CaLaGaAl [F-43m] was studied in r²SCAN, where its mean Bader atomic volume of calcium equals 14.8 Å³, its mean Bader atomic volume of lanthanum equals 25.6 Å³, its mean Bader atomic volume of gallium equals 31.6 Å³ and its mean Bader atomic volume of aluminum equals 32.9 Å³.
Rb2Co3Se4 [Fmmm, No. 69] was studied in r2SCAN+rVV10, where its mean Bader atomic volume of rubidium equals 26.5 Å³, its mean Bader atomic volume of cobalt equals 14.6 Å³ and its mean Bader atomic volume of selenium equals 29.1 Å³.
Within r²SCAN, Sc4SiSe3 [P2/c, No. 13] is found to have a mean Bader atomic volume of scandium of 11.5 Å³, a mean Bader atomic volume of silicon of 29.8 Å³ and a mean Bader atomic volume of selenium of 29.5 Å³.
CaScGa2 [P4/mmm, No. 123] was studied in r²SCAN, where its mean Bader atomic volume of calcium equals 14.6 Å³, its mean Bader atomic volume of scandium equals 12.5 Å³ and its mean Bader atomic volume of gallium equals 29.0 Å³.
Within r2SCAN+U, Cs2K4Cu2O5 [C2, No. 5] is found to have a mean Bader atomic volume of cesium of 34.9 Å³, a mean Bader atomic volume of potassium of 19.7 Å³, a mean Bader atomic volume of copper of 15.2 Å³ and a mean Bader atomic volume of oxygen of 17.9 Å³.
Within r2SCAN+rVV10, PdPt2Bi4 [C2/m, No. 12] is found to have a mean Bader atomic volume of palladium of 19.1 Å³, a mean Bader atomic volume of platinum of 23.5 Å³ and a mean Bader atomic volume of bismuth of 26.3 Å³.
Sr3Ca6Mg [P21/m, No. 11] was studied in r²SCAN, where its mean Bader atomic volume of strontium equals 34.9 Å³, its mean Bader atomic volume of calcium equals 43.7 Å³ and its mean Bader atomic volume of magnesium equals 79.7 Å³.
Cr2Rh3 [I4/mmm, No. 139] was studied in r²SCAN, where its mean Bader atomic volume of chromium equals 10.2 Å³ and its mean Bader atomic volume of rhodium equals 15.8 Å³.